- La₂PdO₂ in I4/mmm: r²SCAN effective mass of electrons in the (001) plane 0.44 m_e, me* along c 10 m_e